r2SCAN on HSE06 geometries run on diamond-cubic Ge in Fd-3m, Mn substitutional, at the measured lattice, charge -1, spin 2, about Cs symmetry, nucleus: Ge with 3 Ge at 2.43 to 2.45 Å and 1 Mn at 2.50 Å, 2.5 Å from the atom with the most spin finished: net spin on the atom (in its Voronoi cell) = -0.151 electrons
PBEsol run on perovskite CaTiO3:La,Sc (1 La_Ca + 1 Sc_Ti per 8 f.u.), 1 SQS cell, stress = 0 (remark: not checked against measurements; the perovskite cell's tilts and polarity may come from its cation order) finished: energy relative to 0.875 perovskite CaTiO3 + 0.125 perovskite LaScO3 = 23.7 meV per formula unit
r2SCAN ΔSCF run on melt-quenched amorphous InGaZnO4 (quench rate 3 K/ps), Ga atom (neighbours O at 1.82, 1.83, 1.88 and 1.96 Å; nearest metal Zn at 2.91 Å; 2.09 Å from the defect) at an O vacancy (charge +2; the missing O was bonded to 2 In and 1 Ga; nearest metals In at 2.0 Å, Ga at 2.1 Å, Ga at 2.5 Å, In at 2.7 Å and Ga at 3.3 Å) (remark: not checked against measurements; a learned potential made the glass; without the cell's charged background, about 0.2 eV higher per unit of positive charge) finished: core-level Ga 2p binding-energy shift (relative to its element's mean in the defect-free film) = 0.13 eV
DD-RSH-CAM run on monoclinic B4C in Cm, As substituting for C, lattice site of multiplicity 2 and Wyckoff letter a, bonded to 6 B, bond lengths averaging 1.74 Å (remark: a charge may not be stable; a further charge may be stable; this method missed its lab check) finished: lowest stable charge = -3 e
ωB97M-V/SMD//B3LYP-D4 run on the first intermediate in the aqueous cleavage of the Si-O bond of Si(OH)3-OB(OH)3⁻ (a cluster model of borosilicate glass) by water (helped by NH3), 3 further explicit waters, etchant at 1 mol/L, associative path; at this point: adduct finished: Si-O Wiberg bond order (bond to the leaving group) = 0.54, intrinsic atomic orbital charge on the central Si = 1.85 e, intrinsic atomic orbital charge on the leaving O = -0.89 e
r2SCAN+rVV10 run on monolayer h-BN, reaction NH3 → NH2* + H* (dissociative adsorption), 1.35 nm² cell finished: highest occupied level of the slab (before the step, relative to vacuum) = -6.42 eV, lowest unoccupied level of the slab (before the step, relative to vacuum) = -0.83 eV, change in the cell's outward dipole (at the transition state, from the surface before the step) = 0.22 e Å
HSE06 run on an N vacancy with added 2 F near the interface of Si3N4 on the polar faces of GaN, 1.4 Å into the amorphous Si3N4 from interface 2, the N face, (000-1), of GaN against Si3N4 (remark: one site in one model; not checked against measurements) finished: passivation reaction energy (negative if exothermic) exchanging atoms with F2 molecules (Fermi level at mid-gap of GaN) = -7.57 eV, passivation reaction energy (negative if exothermic) from 2 HF, releasing H2 (Fermi level at mid-gap of GaN) = -1.76 eV
HSE06 on r2SCAN geometries run on amorphous In-Ga-Zn oxide (In:Ga:Zn = 2:1:3), H atom (neighbours In at 1.88 Å (which has 5 O), In at 2.20 Å (5 O); nearest O at 2.76 and 2.79 Å) at an O vacancy holding one H (charge -1; as H on metal; the missing O was bonded to 2 In, 1 Ga and 1 Zn; nearest metals In at 2.0 Å, In at 2.2 Å, Zn at 2.5 Å, Ga at 3.0 Å and Zn at 3.1 Å) (remark: such values missed their lab check, which had only other elements; a learned potential made the glass; metals trap two of the electrons, and in HSE06 such forms are almost never as stable as charge +1) finished: quadrupole coupling C_Q of ²H = 0.047 MHz, field-gradient asymmetry η = 0.07
r2SCAN on HSE06 geometries run on monoclinic HfO2, Sc–Lu complex (Sc_Hf–Lu_Hf), charge -1, spin 1/2, about C1 symmetry, nucleus: Sc with 7 O at 2.06 to 2.25 Å, part of the defect, 2.1 Å from the atom with the most spin (remark: not checked against measurements; this charge is never the stable one; the sign means little, as η is near 1) finished: quadrupole coupling eQVzz/h of ⁴⁵Sc = -6.01 MHz
PBEsol on HSE06 geometries run on 4H-SiC, N–Be complex (N_C–Be_Si), 4H polytype, charge 0, spin 1/2, on the hexagonal site of C and the hexagonal site of Si, about Cs symmetry, nucleus: Be with 2 C at 1.81 to 1.82 Å and 1 N at 1.89 Å, part of the defect, 2.22 Å from the atom with the most spin finished: isotropic ⁹Be hyperfine coupling a = 0.96 MHz, axial ⁹Be hyperfine coupling b (A∥ = a + 2b) = -1.18 MHz, net spin on the atom (in its Voronoi cell) = 0.055 electrons
rev-vdW-DF2 run on α-quartz SiO2(0001) slab with geminal silanols at 9.7 per nm², band of the antisymmetric Hf-Cl stretch of Cl bonded to Hf (2 modes per cell) at the reacting site after the step O-H* + HfCl4 → O-HfCl3* + HCl, 1.4 nm² supercell (remark: the product may have lower forms) finished: mean length of the stretching bonds = 2.351 Å
optB88-vdW on rev-vdW-DF2 geometries run on bare Al(111), ordered monolayer of the alcohol C10H5F17O (R-OH → RO* + ½ H2, R = 1H,1H,2H,2H-perfluorodecyl) (remark: not checked against measurements; a thicker slab binds a little more weakly; a small difference, which magnifies errors) finished: reaction energy per added molecule (on going from 2.42 to 2.90 per nm², negative if favourable) = -2.0 eV, reaction energy per added molecule (on going from 2.90 to 3.63 per nm², negative if favourable) = -2.0 eV
r2SCAN on HSE06 geometries run on monoclinic ZrO2 in P21/c, Tc on Zr's site, charge 0, spin 3/2, about C1 symmetry, nucleus: O with 3 Zr at 2.08 to 2.16 Å, 2.77 Å from the atom with the most spin (remark: in a test radical the isotropic part was over 25% off the all-electron value) finished: isotropic ¹⁷O hyperfine coupling a = -6.74 MHz, axial ¹⁷O hyperfine coupling b (A∥ = a + 2b) = -1.81 MHz
RPBE//rev-vdW-DF2 run on the reaction Ru(acac)2(CO)2* → Ru(acac)(CO)2* + acac* on Ru(0001) precovered with 5.0 CH3 per nm², 1.59 nm² cell, acac: acetylacetonate (remark: the clean surface's value is doubtful) finished: energy of the transition state less that on the clean surface, both relative to the gas = 2.19 eV
r2SCAN run on regular Ge–O bond in the interfacial region of GeO2 on Ge(001), 1.4 Å into the amorphous GeO2 from interface 1, total charge 0, reaction: among the atoms of Ge-O + H2O, a step that breaks Ge-O and O-H and forms Ge-O and O-H (remark: one path at one site in one model; a more direct path may be much lower; more than one step, with one saddle converged; not checked against measurements) finished: forward barrier = 0.67 eV, reverse barrier = 0.41 eV
r2SCAN on HSE06 geometries run on α-Al2O3 in R-3c, Mg–Mg complex (Mg_Al–Mg_Al), charge -1, spin 1/2, about C1 symmetry, nucleus: Mg with 6 O at 1.95 to 2.06 Å, part of the defect, 2.02 Å from the atom with the most spin (remark: the isotropic part lacks core polarization) finished: isotropic ²⁵Mg hyperfine coupling a = 1.81 MHz, axial ²⁵Mg hyperfine coupling b (A∥ = a + 2b) = -0.26 MHz